First-principles data

SnZrBa2O6 in P4/mmm, tetragonal, +1% uniaxial strain along [100], other dimensions held
functional: r2SCAN meta-GGA
CBM effective mass: 0.32 m_e

h-boron nitride, at 0.5 GPa
functional: DFT (PBE)
CBM effective mass: 0.50 m_e

CsLuTi2O6 in Amm2, at 6 GPa
functional: AM05
CBM effective mass: 1.39 m_e

Sn2Cd2SSe3 in R3m, rhombohedral
functional: mBJ
CBM effective mass: 0.22 m_e

In4Te5S in Cm, monoclinic
functional: mBJ
CBM effective mass: 0.19 m_e

Ti2CaBaO6 in R3m, rhombohedral
functional: r2SCAN meta-GGA
CBM effective mass: 1.09 m_e

Ge4SeS3 in Pm, monoclinic
functional: rev-vdW-DF2
CBM effective mass: 0.27 m_e

Zn2Cd2S3Se in Pmm2, orthorhombic
functional: DFT-LDA
CBM effective mass: 0.12 m_e

Sr2ZrPbO6 in P4mm
functional: SCAN
CBM effective mass: 0.26 m_e

Mo2Se3Te in P3m1, trigonal, -2.4% biaxial strain in the (0001) plane
functional: DFT (PBE)
CBM effective mass: 0.45 m_e

CSn3O8 in R3m, on the lattice of CTi3O8
functional: DFT (PBEsol)
CBM effective mass: 0.49 m_e

NbTaSb2O10 in Pm, monoclinic
functional: DFT (PBEsol)
CBM effective mass: 0.54 m_e

MgCd2S3 in Imm2, on the lattice of MgCd2Se3
functional: SCAN
CBM effective mass: 0.19 m_e

Zr2Pb3O7 in I4/mmm, tetragonal
functional: r2SCAN meta-GGA
CBM effective mass: 0.43 m_e

Rh2O3(II)-type indium(III) oxide, +4.5% shear strain between [010] and [100]
functional: BLYP
CBM effective mass: 0.12 m_e
lab value: unstrained In2O3 (Ia-3): electron mass 0.3 m_e (crystalline)

SnCd2SiO6 in R3, rhombohedral
functional: DFT (PBEsol)
CBM effective mass: 0.21 m_e

SnSi6Ge7 in R3, rhombohedral, +0.8% biaxial strain in the (0001) plane
functional: SCAN
CBM effective mass: 0.14 m_e

NbBiCa2O6 in Amm2, orthorhombic
functional: DFT (PBEsol)
remark: doubtful
CBM effective mass: 0.93 m_e

Zn2MgO3 in P3m1, trigonal, -1.5% biaxial strain in the (0001) plane
functional: DFT (PBE)
CBM effective mass: 0.22 m_e

Ga7P6As in Imm2, orthorhombic, -2% uniaxial strain along [100]
functional: DFT-LDA
CBM effective mass: 0.18 m_e

SnSi2O6 in C2, monoclinic, -1.6% biaxial strain in the (001) plane
functional: DFT (PBEsol)
CBM effective mass: 0.55 m_e

GaIn3Se3S in P3m1, trigonal, -1.5% biaxial strain in the (0001) plane
functional: r2SCAN+rVV10
CBM effective mass: 0.15 m_e

Ge2N2O in Cmc21, orthorhombic, -0.5% uniaxial strain along [001]
functional: LDA+SOC
CBM effective mass: 0.32 m_e

Li2ScYS4 in C2/m
functional: MS2
remark: doubtful
CBM effective mass: 0.54 m_e